Calculated properties

Compound	Symmetry	System	Theory	Result
Al2B3N3P2	Cm, no. 8	under 5 GPa pressure	rVV10	hole effective mass (harmonic mean over directions) 0.456 m_0
BaSrTiPbO6	F-43m	-	PBE	average volume per atom 14.5 Å³ per atom